First-principles data

Q: What does r2SCAN+rVV10 give for the (001) surface plane of CCoY₂ in Immm, orthorhombic (Y-terminated, with CoC beneath)?
A: The vacuum work function is 3.47 eV.

Task: estimate the r2SCAN result for the (100) surface plane of AuCu₄Y in F4̄3m, cubic (Y-terminated, with 2 Cu beneath).
Answer: vacuum work function 2.73 eV

Q: What does r2SCAN give for the (111) surface plane of CuNiPtSc in Pmmm, orthorhombic (CuNiPtSc-terminated, with CuNiPtSc beneath)?
A: The vacuum work function is 4.40 eV.

Q: What does r2SCAN give for the (100) surface of YB6 in Pm-3m (ending in half a plane of Y over B)?
A: The vacuum work function is 4.51 eV.
When YB6 (Pm-3m) is measured, the work function is 2.22 eV (Richardson work function, thermionic emission).

Task: estimate the r2SCAN result for the (011) surface plane of LaPd₅Si₂ in Immm, orthorhombic (La-terminated, with Pd beneath).
Answer: vacuum work function 2.59 eV

Task: estimate the r2SCAN+rVV10 result for the (101) surface plane of Bi₃O₂Sr₇ in I4/mmm, tetragonal (terminated by a half-occupied layer of Sr, with SrO beneath).
Answer: vacuum work function 2.78 eV

Q: What does r2SCAN give for the (100) surface of TiFeRhAl in F-43m (ending in half a plane of FeRh over TiAl)?
A: The vacuum work function is 3.54 eV.

Q: What does r2SCAN give for the (100) surface of TaMoN in P4/nmm (ending in TaMoN over TaMoN)?
A: The vacuum work function is 3.84 eV.

Task: estimate the r2SCAN result for the (110) surface plane of Ru₃Sn₇ in Im3̄m, cubic (Sn-terminated, with Ru beneath).
Answer: vacuum work function 4.15 eV

Q: What does r2SCAN give for the (112) surface of CaLaCuAl7 in P4mm (ending in half a plane of Al over Al and CaLaAl4)?
A: The vacuum work function is 3.91 eV.

Task: estimate the r2SCAN result for the (010) surface plane of Ge₇Sc₃ in Cmmm, orthorhombic (terminated by a half-occupied layer of Ge, with ScGe beneath).
Answer: vacuum work function 4.77 eV

Q: What does r2SCAN give for the (100) surface plane of In₅IrYb in P4/mmm, tetragonal (terminated by 3 In, with YbIrIn₂ beneath)?
A: The vacuum work function is 4.37 eV.